First-principles data

At the PET-MAD-S 1.6 (machine-learned potential) level, TaMoCN (P3m1, No. 156) (ordered, space group P3m1, 19% unlike pairs) shows a bulk modulus of 286 GPa.